r²SCAN predicts that a F interstitial next to Sn incorporated on the Ga sublattice in wurtzite GaN (space group No. 186) (ground-state configuration in each charge state) (remark: not checked against measurements) has a relaxation volume (charge 0) of 14.3 Å³, a slope of the formation energy with tensile biaxial strain in the (001) plane (charge 0) of -279 meV/%, a slope of the formation energy with tensile strain under uniaxial stress along [100] (charge 0, minimum over orientations) of -98 meV/% and a slope of the formation energy with tensile strain under uniaxial stress along [100] (charge 0, maximum over orientations) of -86 meV/%.

HSE predicts that a H interstitial next to a substitutional S dopant in diamond-cubic Ge (space group No. 227) (ground-state configuration in each charge state) has a relaxation volume (charge +1, Fermi level at the valence band top) of 10.5 Å³, a relaxation volume (charge +1, Fermi level at the conduction band bottom) of 18.7 Å³, a slope of the formation energy with tensile biaxial strain in the (001) plane (charge +1, Fermi level at the valence band top) of -62 meV/%, a slope of the formation energy with tensile strain under uniaxial stress along [110] (charge +1, Fermi level at the valence band top, minimum over orientations) of -74 meV/% and a slope of the formation energy with tensile strain under uniaxial stress along [110] (charge +1, Fermi level at the valence band top, maximum over orientations) of 13 meV/%.